We ran r²SCAN on Rh6PbAs4 (space group P-6m2) and found that its magnetic moment per atom is 0.0 Bohr magnetons per atom.

When BaAuSi (space group P213) is calculated with GGA-PBEsol, the magnetic moment per atom is 0.0 Bohr magnetons per atom.

When CdCs₃Cl₅ (space group I4/mcm, tetragonal) is calculated with r²SCAN+rVV10, the magnetic moment per atom is 0.0 Bohr magnetons per atom.

We ran r²SCAN on TbNiAl2 (space group Cmcm) (remark: 4f moments left out) and found that its magnetic moment per atom is 0.0 Bohr magnetons per atom. In experiments on it, the saturation moment per atom is 1.75 μB (MgCuAl2 type, polycrystal, 2 K, in 90 kOe field, magnetization).

When AlB2-type YB₂ is calculated with GGA-PBE, the magnetic moment per atom is 0.0 Bohr magnetons per atom.

We ran r²SCAN on Ti6CP2 (space group C2/m) and found that its magnetic moment per atom is 0.0 Bohr magnetons per atom.

When Au₂Ti₂C (space group P-3m1, trigonal) is calculated with r²SCAN, the magnetic moment per atom is 0.0 Bohr magnetons per atom.

We ran r²SCAN+rVV10 on YO (space group Fm-3m) and found that its magnetic moment per atom is 0.0 Bohr magnetons per atom.

We ran r²SCAN on ScGeSbO₆ (space group P312, trigonal) and found that its magnetic moment per atom is 0.0 Bohr magnetons per atom.

When Pb₂PtHf₄Na (space group I4/mcm, tetragonal) is calculated with r²SCAN, the magnetic moment per atom is 0.0 Bohr magnetons per atom.

We ran r²SCAN on AgSrSF (space group Ibca, orthorhombic) and found that its magnetic moment per atom is 0.0 Bohr magnetons per atom.

We ran r²SCAN+rVV10 on ThGeSe (space group P4/nmm, tetragonal) and found that its magnetic moment per atom is 0.0 Bohr magnetons per atom.

We ran r²SCAN on InPtLa (space group P-62m, hexagonal) and found that its magnetic moment per atom is 0.0 Bohr magnetons per atom.

We ran GGA-PBE on ZnPt₂ (space group I4/mmm, tetragonal) and found that its magnetic moment per atom is 0.0 Bohr magnetons per atom.

When CrB-type NiB is calculated with GGA-PBEsol, the magnetic moment per atom is 0.0 Bohr magnetons per atom.

We ran r²SCAN on Al₆PtGd₂Ge₄ (space group R-3m, rhombohedral) and found that its magnetic moment per atom is 1.1 Bohr magnetons per atom.

We ran GGA-PBE on La2Sb (space group I4/mmm) and found that its magnetic moment per atom is 0.0 Bohr magnetons per atom.

We ran r²SCAN on OsMg₂Si₃ (space group P6₃/mmc, hexagonal) and found that its magnetic moment per atom is 0.0 Bohr magnetons per atom.

We ran DFT-LDA on Pt₂La₂O₇ (space group Fd-3m, cubic) and found that its magnetic moment per atom is 0.0 Bohr magnetons per atom.

We ran r²SCAN on Ni₄GeP (space group P2₁/m, monoclinic) and found that its magnetic moment per atom is 0.0 Bohr magnetons per atom.

We ran r²SCAN on Ga₄Cu₆S₉ (space group P1, triclinic) and found that its magnetic moment per atom is 0.0 Bohr magnetons per atom.

When Ba2PtH6 (space group Cmce) is calculated with r²SCAN, the magnetic moment per atom is 0.0 Bohr magnetons per atom.

When ThCu2P2 (space group P4/nmm) is calculated with r²SCAN, the magnetic moment per atom is 0.0 Bohr magnetons per atom.

We ran r²SCAN on BaSbO₂Cl (space group Cmcm, orthorhombic) and found that its magnetic moment per atom is 0.0 Bohr magnetons per atom.

When Li2MgTi2N4 (space group R-3m) is calculated with r²SCAN, the magnetic moment per atom is 0.0 Bohr magnetons per atom.

When Ir₃NdB₂ (space group P6/mmm, hexagonal) is calculated with GGA-PBEsol (remark: 4f moments left out), the magnetic moment per atom is 0.0 Bohr magnetons per atom.

We ran r²SCANh on ScAlCO (space group P63mc) and found that its magnetic moment per atom is 0.0 Bohr magnetons per atom.

When KMgPO4·6H2O (space group Pmn21) is calculated with r²SCAN, the magnetic moment per atom is 0.0 Bohr magnetons per atom.

When CuNH₃Cl (space group I2₁3, cubic) is calculated with r²SCAN+rVV10, the magnetic moment per atom is 0.0 Bohr magnetons per atom.

We ran r²SCAN on NaLi3H4 (space group Pm-3m) and found that its magnetic moment per atom is 0.0 Bohr magnetons per atom.

We ran GGA-PBE on ZrNi₂Sb (space group Fm-3m, cubic) and found that its magnetic moment per atom is 0.0 Bohr magnetons per atom.

We ran GGA-PBE on Ni₂SrGe₂ (space group I4/mmm, tetragonal) and found that its magnetic moment per atom is 0.0 Bohr magnetons per atom.